compound  symmetry  system  theory  remark  ΔV per Rh atom vs. the undoped host [Å3]
Mo  #229  ordered Rh-for-Mo substitution (1 per 16 Mo sites), neutral Mo15Rh cell of symmetry Pm-3m  r2SCAN  good to about 1 Å³  -1.6